Calculated properties

Crystal	Space group	Case	Functional	Remark	Hole mass (harmonic mean over directions) [m_e]
Cs2Pb2Cl3Br3	Pmm2, orthorhombic	-	MS2	-	0.187
titanium orthosilicate	F-43m, cubic	keeping the GeSiO4 lattice	GGA-PBE	doubtful	1.604